{"formula": "reaction Mo(OH)* + H* → Mo* + H2O* on Mo/Si-terminated tetragonal MoSi2(110)", "xc": "harmonic transition-state theory on optB88-vdW//rev-vdW-DF2", "remark": "the same calculation in rev-vdW-DF2 missed its lab check on barriers; the saddle is only one stage's, and another may be higher; DFT didn't follow the whole path", "log10 of the forward rate coefficient in s⁻¹ per surface site at 200 °C, for unit coverages of the reactants": -3.1, "log10 of the forward rate coefficient in s⁻¹ per surface site at 300 °C, for unit coverages of the reactants": -0.4, "log10 of the forward rate coefficient in s⁻¹ per surface site at 400 °C, for unit coverages of the reactants": 1.5, "log10 of the reverse rate coefficient in s⁻¹ per surface site at 300 °C, for unit coverages of the reacting species": 10.3}
{"formula": "amorphous carbon-doped silicon oxide (SiCOH) with a methyl/Si molar ratio of two thirds (represented by Si27C18O45H54)", "case": "one Ar atom, min.-energy site, 1 cell, d(center–nearest atom) = 2.71 Å in pristine glass, min. contact d(Ar···H) = 2.83 Å", "xc": "PBE0-D3(BJ) on r2SCAN+rVV10 geometries", "remark": "not checked against measurements; the glass is a bond-switching model", "dissolution energy (referenced to the free gas, negative if favorable) [eV]": -0.12}
{"formula": "wurtzite AlN doped with 16.7% Y on the cation sites", "case": "(0001) epitaxial film, +3% biaxial strain, alloy modeled by one Al40Y8N48 SQS, polarization reversal of 48 formula units along the lowest path found without constraints", "xc": "HSE06 on r2SCAN+rVV10 geometries", "calculated energy band gap (at the transition state) [eV]": 3.89}
{"formula": "diffusion of the Al self-interstitial along the coincidence interface of Al3Sc(111) with O-terminated α-quartz SiO2(0001)", "case": "commensurate 3:4 interface supercell, rotated 30°, SiO2 strained 1.7%/1.7%", "xc": "r²SCAN", "remark": "this method missed its lab check; an idealized interface; a lower structure may exist", "E_seg relative to the same defect in bulk Al3Sc (negative = bound) [eV]": -2.75}
{"formula": "Pt3Ga", "sg": "I4/mcm", "case": "r2SCAN structure", "xc": "GGA-PBEsol", "remark": "the lattice has imaginary phonons at 295 K in one or more functionals", "areal ballistic conductance for transport normal to the (001) plane [×10¹⁵ S/m²]": 0.501, "areal ballistic conductance for transport normal to the (100) plane [×10¹⁵ S/m²]": 0.572, "areal ballistic conductance for transport normal to the (110) plane [×10¹⁵ S/m²]": 0.591, "areal ballistic conductance for transport normal to the (101) plane [×10¹⁵ S/m²]": 0.572, "areal ballistic conductance for transport normal to the (111) plane [×10¹⁵ S/m²]": 0.580}
{"formula": "SiO2/Si(110) stack", "case": "O atom (bonded to 2 Si at 1.61 to 1.62 Å with an angle of 153°; 2.5 Å from the defect's centre; 4.9 Å into the amorphous SiO2 from the interface) at an O vacancy (charge 0; 5.5 Å into the amorphous SiO2 from the interface) in a stack", "xc": "PBEsol ΔSCF on HSE06 geometries", "remark": "atoms' shifts narrowly missed their lab check; one small model of the interface", "defect-induced shift in the O 1s binding energy of the same atom [eV]": -0.12, "initial-state component of the O 1s CLS vs. the same atom in the defect-free cell [eV]": 0.14, "core-hole screening contribution to the O 1s shift with respect to the same atom in the absence of the defect [eV]": -0.26}
{"formula": "3C-silicon carbide", "sg": "No. 216", "case": "Sc at the Si position (ScSi), charge state -1, free-carrier scattering neglected, defect concentration 1 × 10²⁰ cm⁻³, T = 300 K, RTA", "xc": "PBEsol (partly with r2SCAN force constants) + T-matrix and Boltzmann transport", "remark": "the same calculation in r2SCAN missed its lab check on dopants that give free carriers; the defect's scattering is probably a little low; may not be converged in the phonon mesh; from a small supercell, whose images affect the defect strongly", "frequency at which the cumulative κL reaches 50% of its total [THz]": 2.9, "MFP below which phonons contribute 50% of the lattice thermal conductivity [nm]": 890}
{"formula": "orthorhombic Sc-Pb compound Sc6Pb5", "sg": "No. 72", "case": "at the r2SCAN equilibrium geometry, lattice constants ordered c < a < b", "xc": "LAK + Boltzmann transport with a constant mean free path", "remark": "not checked against measurements", "transverse Lorentz-force magnetoresistance Δρ/ρ (mean over three axes, B × MFP = 100 T nm) [%]": 4.7, "transverse Lorentz-force magnetoresistance Δρ/ρ (mean over three axes, B × MFP = 1000 T nm) [%]": 99, "longitudinal orbital magnetoresistance Δρ/ρ at Bℓ = 100 T nm, averaged over three axes [%]": 2.1, "longitudinal orbital magnetoresistance Δρ/ρ at Bℓ = 1000 T nm, averaged over three axes [%]": 26}
{"formula": "hydroxylated α-cristobalite SiO2(101) (single silanols, 4.9 OH/nm²)", "case": "reaction O-AlMe(OiPr)* + NH2 → O-Al(OiPr)(CH2)* + NH3 (hydrogen abstraction by a radical; following O-H* + AlMe2(OiPr) → O-AlMe(OiPr)* + CH4; the grafted Al is bonded to one O and one OH of the surface), periodic cell with a 1.63 nm² cross section", "xc": "transition-state theory on RPBE//r2SCAN+rVV10", "remark": "not checked against measurements; a lower path may exist; depends by tenths of an eV on whether the radical is hydrogen-bonded; depends on whether the radical takes a hydrogen bond", "log10 of the barrier-crossing rate in s⁻¹ per vacant site from the gas phase at 100 °C and 1 Torr": 0.9, "log10 of the barrier-crossing rate in s⁻¹ per vacant site from the gas phase at 200 °C and 1 Torr": 1.4, "log10 of the barrier-crossing rate in s⁻¹ per vacant site from the gas phase at 300 °C and 1 Torr": 1.8, "log10 of the barrier-crossing rate in s⁻¹ per vacant site from the gas phase at 400 °C and 1 Torr": 2.1}
{"formula": "fluorosilicate glass (SiOF) with 7% F (modelled as Si36F8O68)", "case": "reaction Si-F + HF → Si-F + HF of one molecule with one Si-F bond, lowest found in a search over such bonds", "xc": "rev-vdW-DF2 on r2SCAN+rVV10 geometries", "remark": "the same calculation in r2SCAN+rVV10 missed its lab check on reaction energies; the glass is a bond-switching model; an exchange, so it measures only a rearrangement of the glass", "reaction energy (relative to the gas-phase molecule and pristine glass, by-product in the gas phase, negative if exothermic) [eV]": 0.00}
{"formula": "hexagonal titanium(II) sulfide", "sg": "No. 187", "case": "relaxed using the r2SCAN functional", "xc": "LAK + Boltzmann transport with a constant mean free path", "remark": "not checked against measurements", "transverse Lorentz-force magnetoresistance Δρ/ρ (mean over three axes, B × MFP = 100 T nm) [%]": 0.98, "transverse Lorentz-force magnetoresistance Δρ/ρ (mean over three axes, B × MFP = 1000 T nm) [%]": 70, "longitudinal orbital magnetoresistance Δρ/ρ at Bℓ = 100 T nm, averaged over three axes [%]": 0.039, "longitudinal orbital magnetoresistance Δρ/ρ at Bℓ = 1000 T nm, averaged over three axes [%]": 1.1}
{"formula": "single Bi atom on suspended single-layer 1H-MoS2 with one V_S in the top face", "case": "as adsorbed, bottom-side approach", "xc": "r2SCAN+rVV10", "remark": "this method missed its lab check", "out-of-plane position relative to the sheet centre plane [Å]": -4.08}
{"formula": "the reaction Al(acac)* → Al* + acac* on Al/Ni-terminated NiAl(110)", "case": "acac: acetylacetonate", "xc": "harmonic transition-state theory on optB88-vdW//rev-vdW-DF2", "remark": "the same calculation in rev-vdW-DF2 missed its lab check on barriers", "log10 of the forward rate coefficient in s⁻¹ at 200 °C": -3.5, "log10 of the forward rate coefficient in s⁻¹ at 300 °C": -0.6, "log10 of the forward rate coefficient in s⁻¹ at 400 °C": 1.4, "log10 of the reverse rate coefficient in s⁻¹ per surface site at 300 °C, for unit coverages of the reacting species": 11.3}
{"formula": "a-Al2O3 (7.2 OH/nm²)", "case": "WCl5 adsorbed on a full inhibitor layer of acetic acid (bound by AcOH + OH* → C2H3O2* + H2O; 5.4 per nm²), less one molecule per cell,, lateral cell area: 1.11 nm²", "xc": "r2SCAN+rVV10", "remark": "one patch of a glass that a learned potential made; the reference layer relaxed to a lower form; the slab has a lower form", "smallest separation between an W atom of the molecule and an O atom of an inhibitor [Å]": 2.10, "height of the precursor W atom above the topmost heavy atom of the undisturbed layer [Å]": 0.2, "net molecular charge in the adsorbed state (Bader partitioning) [e]": -0.13}
{"formula": "gaseous HfF2(NMe2)2", "case": "name: bis(dimethylamido)difluorohafnium", "xc": "B2GP-PLYP-D3(BJ)//ωB97X-D3(BJ)", "remark": "not checked against measurements", "vertical IP [eV]": 8.40, "adiabatic IP [eV]": 7.72}
{"formula": "unsupported 6-cation-layer HfO2 (100) slab cleaved from the antipolar Pbca phase", "case": "indexing cell 10.0 Å × 5.2 Å × 5.0 Å, H2O uptake of 1 per 26 Å² per side", "xc": "r2SCAN+rVV10", "remark": "not checked against measurements; sensitive to the arrangement of H", "size of the vacuum-level shift from one face to the other [eV]": 0.00, "IE shift vs. bare film (from bulk Ev, avg. of both faces) [eV]": -0.91}